Relaxed structures from a DFT study of gaseous Cr(CO)4(NCMe); name: (acetonitrile)tetracarbonylchromium

They can include metastable forms and fragments. An ion may have rearranged or come apart. Learned potentials proposed many of the starting structures.

The neutral form of Cr(CO)4(NCMe) (6 C, 1 Cr, 3 H, 1 N and 4 O atoms, singlet), relaxed in ωB97X-D3(BJ):
15
pbc="F F F"
Cr 1.212 -0.144 -0.392
C 1.607 1.684 -0.023
O 1.874 2.792 0.1
C 0.689 0.368 -2.071
O 0.342 0.691 -3.122
C 0.906 -1.952 -0.911
O 0.756 -3.012 -1.319
C 2.973 -0.35 -0.939
O 4.062 -0.474 -1.291
C -2.831 0.091 1.906
C -1.558 0.012 1.193
N -0.567 -0.045 0.619
H -3.62 0.399 1.206
H -3.086 -0.891 2.328
H -2.76 0.83 2.717

The cation of Cr(CO)4(NCMe) (6 C, 1 Cr, 3 H, 1 N and 4 O atoms, charge +1, quartet), relaxed in ωB97X-D3(BJ):
15
pbc="F F F"
Cr 1.124 0.069 -0.971
C 1.721 1.975 -0.621
O 2.04 3.036 -0.413
C 0.095 0.737 -2.584
O -0.492 1.105 -3.474
C 0.993 -1.806 -1.727
O 0.905 -2.853 -2.137
C 2.628 -0.571 0.228
O 3.456 -0.929 0.906
C -2.453 -0.15 2.121
C -1.349 -0.082 1.172
N -0.48 -0.029 0.424
H -3.359 -0.498 1.604
H -2.198 -0.852 2.928
H -2.632 0.849 2.545

The anion of Cr(CO)4(NCMe) (6 C, 1 Cr, 3 H, 1 N and 4 O atoms, charge -1, doublet), relaxed in ωB97X-D3(BJ):
15
pbc="F F F"
Cr 0.455 0.519 -0.423
C 1.071 2.284 -0.7
O 1.475 3.346 -0.907
C -0.188 0.669 -2.153
O -0.526 0.732 -3.267
C 0.284 -1.293 -0.714
O 0.174 -2.439 -0.894
C 2.251 0.127 -0.207
O 3.385 -0.136 -0.145
C -1.581 -1.062 1.68
C -0.839 0.075 1.069
N -0.671 1.265 1.189
H -2.191 -0.726 2.534
H -2.229 -1.53 0.924
H -0.869 -1.831 2.015

The neutral form of Cr(CO)3(NCMe) (5 C, 1 Cr, 3 H, 1 N and 3 O atoms, singlet), relaxed in ωB97X-D3(BJ):
13
pbc="F F F"
Cr 1.124 0.266 -0.004
C 2.12 -0.492 -1.392
O 2.689 -1.015 -2.24
C -0.293 0.377 -1.162
O -1.204 0.431 -1.865
C 1.538 2.039 -0.432
O 1.735 3.146 -0.659
C -1.761 -0.874 1.217
C -0.326 -0.521 1.171
N 0.749 -0.481 1.718
H -2.367 0.024 1.028
H -2.018 -1.3 2.197
H -1.985 -1.6 0.423

The cation of Cr(CO)3(NCMe) (5 C, 1 Cr, 3 H, 1 N and 3 O atoms, charge +1, sextet), relaxed in ωB97X-D3(BJ):
13
pbc="F F F"
Cr -0.78 1.047 -0.837
C -1.74 0.028 -2.484
O -2.242 -0.493 -3.344
C 0.629 2.505 -1.586
O 1.356 3.265 -1.982
C -2.262 1.991 0.422
O -3.038 2.484 1.069
C 1.595 -2.137 1.725
C 0.861 -1.155 0.935
N 0.282 -0.383 0.314
H 2.5 -1.67 2.139
H 0.958 -2.496 2.546
H 1.88 -2.984 1.083

The anion of Cr(CO)3(NCMe) (5 C, 1 Cr, 3 H, 1 N and 3 O atoms, charge -1, doublet), relaxed in ωB97X-D3(BJ):
13
pbc="F F F"
Cr 0.869 0.523 -0.02
C 2.337 0.172 -1.068
O 3.242 -0.101 -1.753
C -0.266 0.407 -1.431
O -1.022 0.307 -2.315
C 1.038 2.343 -0.205
O 1.09 3.503 -0.321
C -1.631 -1.404 1.096
C -0.37 -0.611 0.979
N 0.59 -0.332 1.711
H -1.721 -1.883 2.086
H -1.658 -2.177 0.312
H -2.498 -0.747 0.928
